Calculated properties

We ran r²SCAN on interstitial B in β-Si3N4 (P63/m) (remark: the guest may have taken a host atom's site) and found that its distance from the B atom to its nearest neighbour, N (charge -3) is 1.69 Å.